HSE06 on r²SCAN+rVV10 geometries predicts that polar orthorhombic Hf0.5Zr0.5O2 (space group 29) with cation-site Gd at 6.25% and compensating O vacancies on 1.56% of the O sublattice (uniform switching through the tetragonal structure, (111) film, ε_biax = +3%, one quasirandom Hf15Zr15Gd2O63 cell) (remark: 4f levels left out) has a calculated VBM–CBM gap (at the transition state) of 5.05 eV.